Calculated properties

With PBE0-D3(BJ)/SMD//B3LYP-D4, we obtain for the aqueous reaction with reactants H2O2 and GeH2(GeH3)2 and products GeH2(OOH)(GeH3) and GeH4 (undissociated molecules at 1 mol/L in pure water, no explicit solvent) (remark: checked against only a few measurements) a Gibbs free energy change for the reaction at 25 °C of 27.7 kJ/mol.
With LC-ωPBE-D3(BJ)/SMD//B3LYP-D4, we obtain for the aqueous reaction HF + H8O7Si5 (SMILES O[Si]12O[SiH2]O[SiH](O[SiH2]O1)O[SiH2]O2) → H9FO7Si5 (SMILES O[SiH2]O[SiH]1O[SiH2]O[Si](O)(F)O[SiH2]O1) (undissociated molecules at 1 mol/L in pure water, no explicit solvent) (remark: checked against only a few measurements; the continuum hydrates HF too weakly) a Gibbs free energy change for the reaction at 25 °C of -9.3 kJ/mol.